Simulation summary

| formula | space group | lab value | theory | result |
|---|---|---|---|---|
| TaRe | Pm-3m | - | the RPA on formation and cohesion (on r²SCAN's orbitals) | atomisation energy per atom within the random phase approximation (RPA) 8.44 eV/atom; ACFDT-RPA formation energy -0.469 eV/atom |
| Ti3Zn | Pm-3m | - | the RPA on formation and cohesion (on r²SCAN's orbitals) | atomisation energy per atom within the random phase approximation (RPA) 3.77 eV/atom |
| NiP4 | P21/c | - | the RPA on formation and cohesion (on r²SCAN's orbitals) | atomisation energy per atom within the random phase approximation (RPA) 3.72 eV/atom; ACFDT-RPA formation energy -0.20 eV/atom |
| L12 MnNi3 | Pm-3m | - | the RPA on formation and cohesion (on r²SCAN's orbitals) | atomisation energy per atom within the random phase approximation (RPA) 3.98 eV/atom |
| (H3O)I | R3m | - | the RPA on formation and cohesion (on r²SCAN's orbitals) | atomisation energy per atom within the random phase approximation (RPA) 2.75 eV/atom; ACFDT-RPA formation energy -0.63 eV/atom |
| MgCu4Sn | F-43m | - | the RPA on formation and cohesion (on r²SCAN's orbitals) | atomisation energy per atom within the random phase approximation (RPA) 3.12 eV/atom |
| Fe3CoGa | R-3m | - | the RPA on formation and cohesion (on r²SCAN's orbitals) | atomisation energy per atom within the random phase approximation (RPA) 4.03 eV/atom |
| Hf3Al3C5 | P63/mmc | - | the RPA on formation and cohesion (on r²SCAN's orbitals) | atomisation energy per atom within the random phase approximation (RPA) 6.57 eV/atom; ACFDT-RPA formation energy -0.732 eV/atom |
| HfAl2 | I41/amd | - | the RPA on formation and cohesion (on r²SCAN's orbitals) | atomisation energy per atom within the random phase approximation (RPA) 4.70 eV/atom; ACFDT-RPA formation energy -0.44 eV/atom |
| AlPO4 | P21 | AlPO4 (phase not stated): formation enthalpy = -1733.8 kJ/mol (single crystal, 298 K) | the RPA on formation and cohesion (on r²SCAN's orbitals) | atomisation energy per atom within the random phase approximation (RPA) 5.59 eV/atom; ACFDT-RPA formation energy -2.86 eV/atom |
| Be2Si2AsP3 | C2 | - | the RPA on formation and cohesion (on r²SCAN's orbitals) | atomisation energy per atom within the random phase approximation (RPA) 3.96 eV/atom |
| Ca2Si5N8 | Cc | - | the RPA on formation and cohesion (on r²SCAN's orbitals) | atomisation energy per atom within the random phase approximation (RPA) 5.55 eV/atom; ACFDT-RPA formation energy -1.31 eV/atom |